Computed values

Q: What does optB88-vdW//rev-vdW-DF2 give for the reaction CH2CHCHC* → CHCHCHC* + H* on Ir(211) (remark: not checked against measurements)?
A: The reaction energy with each species adsorbed separately is -0.27 eV.

Task: estimate the rev-vdW-DF2 result for the decomposition of chemisorbed or physisorbed Al(CH3)F2 to surface-bound Al(CH3)F and F on Al/Ni-terminated NiAl(110) (remark: this method puts whole depositions too far uphill).
Answer: reaction energy with each species adsorbed separately 0.71 eV

Task: estimate the rev-vdW-DF2//r²SCAN+rVV10 result for the reaction HfCp2Me2 → Hf(C5H5)2Me* + Me* (opening one of the surface's Si-Si bonds; HfCp2Me2 = bis(cyclopentadienyl)dimethylhafnium) on Si(100)-2×1:H, with a single H on every dimer atom (simulation cell cross-section 1.18 nm²) (remark: not checked against measurements).
Answer: adsorbed-product state energy with respect to the isolated reactants -0.44 eV

Q: What does optB88-vdW//rev-vdW-DF2 give for the decomposition of chemisorbed or physisorbed C2H4 to surface-bound CH2CH and H on Al/Co-terminated CoAl(110) (remark: not checked against measurements)?
A: The reaction energy with each species adsorbed separately is -0.18 eV.

Q: What does RPBE//rev-vdW-DF2 give for NiCl2* + SiI3* → NiCl* + SiClI3* on NiSi2(111) (Si termination) (remark: this method puts whole depositions too far uphill)?
A: The reaction energy with each species adsorbed separately is 0.10 eV.

Q: What does r²SCAN+rVV10 give for the etch step *MoF3 + *F → MoF4(g) (the Mo is an adatom, and takes F from the terrace) on Mo(110) with 8.0 F/nm² on the terrace (1.12 nm^2 surface supercell) (remark: not checked against measurements)?
A: The ΔE to the adsorbed final state, prior to desorption is -0.23 eV.

Task: estimate the optB88-vdW//r²SCAN+rVV10 result for the reaction CH3S* + H* → MeSH at a full inhibitor layer of methanethiol (bound by MeSH + OH* → CH3S* + H2O; 4.5 per nm²) on a-Al2O3 slab with 7.2 surface OH per nm² (simulation cell cross-section 1.11 nm²) (remark: r2SCAN+rVV10 missed its lab check on layers' densities and losses; one patch of a glass that a learned potential made; the slab has a lower form).
Answer: energy change of reaction, with the products still adsorbed 0.80 eV, ΔE_rxn to the separated products 1.95 eV and ΔE_des (gaseous product) 1.15 eV

Task: estimate the rev-vdW-DF2//r²SCAN+rVV10 result for the reaction Mo(NtBu)2(NMe2)2 → Mo(NtBu)2(NMe2)* + NMe2* (Mo(NtBu)2(NMe2)2 = bis(tert-butylimido)bis(dimethylamido)molybdenum) on OH-terminated a-MoO3 (4.1 OH/nm²) as a model for molybdenum native oxide (simulation cell cross-section 1.46 nm²) (remark: not checked against measurements; one patch of a glass that a learned potential made).
Answer: adsorbed-product state energy with respect to the isolated reactants -1.63 eV

Task: estimate the optB88-vdW//r²SCAN+rVV10 result for the reaction [C4H9O3P]H* + HfCp(NMe2)3 → [C4H9O3P]Hf(C5H5)(NMe2)2* + HNMe2 (HfCp(NMe2)3 = (cyclopentadienyl)tris(dimethylamido)hafnium) at a full inhibitor layer of butylphosphonic acid (bound by BuPO3H2 → PC4H10O3* + ½ H2; 5.4 per nm²), less one molecule per cell, on clean (111) facet of Cu (simulation cell cross-section 1.48 nm²) (remark: not checked against measurements; the reference layer relaxed to a lower form; the separated products may be too high).
Answer: reaction energy to the fully separated products, referenced to the separated reactants 0.88 eV

Task: estimate the optB88-vdW//r²SCAN+rVV10 result for the reaction HfCl4 → HfCl3* + Cl* at a full inhibitor layer of methanethiol (bound by MeSH → CH3S* + ½ H2; 8.1 per nm²) on clean (110) facet of W (simulation cell cross-section 1.48 nm²) (remark: not checked against measurements; a product has no bond to the surface, and might desorb; other bonds change too; the inhibitors move aside, over an unknown barrier).
Answer: adsorbed-product state energy with respect to the isolated reactants -0.81 eV

Q: What does RPBE//rev-vdW-DF2 give for the surface reaction SiH3N(C(CH3)(NCH3))(CH3)(ads) → Me-amd(ads) + SiH3(ads) on CoSi2(111) (Si termination) (Me-amd: N,N'-dimethylacetamidinate) (remark: not checked against measurements)?
A: The reaction energy with each species adsorbed separately is -1.04 eV.

Task: estimate the optB88-vdW//rev-vdW-DF2 result for the elementary step N(CH3)3* + * → CH3N(CH2)CH3* + H* on Ni(111) (remark: not checked against measurements).
Answer: reaction energy with each species adsorbed separately 0.09 eV

Q: What does rev-vdW-DF2 give for Ta(CH3O)2* + H* → Ta(CH3O)* + CH3OH* on the N-terminated ε-TaN(10-11) surface (remark: this method puts whole depositions too far uphill)?
A: The reaction energy with each species adsorbed separately is 1.77 eV.

Q: What does optB88-vdW//rev-vdW-DF2 give for the surface reaction CoH(PF3)_ads → CoH_ads + PF3_ads over Co(0001) (remark: this method puts whole depositions too far uphill; a ligand is bound by another atom than usual)?
A: The reaction energy with each species adsorbed separately is 0.06 eV.

Task: estimate the rev-vdW-DF2 result for the elementary step H2* → 2H* on Ru(0001) with a H precoverage of 13.8 × 10¹⁴ atoms/cm² (cell cross-section 1.02 nm^2) (remark: not checked against measurements).
Answer: reaction energy with each species adsorbed separately -0.77 eV

Task: estimate the rev-vdW-DF2//r²SCAN+rVV10 result for the reaction [C4H7O2]* + HfCl4 → Cl* + [C4H7O2]HfCl3 at a full inhibitor layer of butanoic acid (bound by nPrCOOH + NH2* → C4H7O2* + NH3; 4.3 per nm²) on amorphous Si3N4 film surface with NH2 and NH site densities of 4.3 and 4.3 nm⁻², respectively (simulation cell cross-section 1.16 nm²) (remark: not checked against measurements; its edge-sharing tetrahedra may be unusually reactive; one patch of a glass that a learned potential made; the separated products may be too high; the slab has a lower form).
Answer: reaction energy to the fully separated products, referenced to the separated reactants 0.20 eV